Q: What does r²SCAN give for the (101) surface of ZrFeSi (Pnma)?
A: The vacuum work function is 3.52 eV.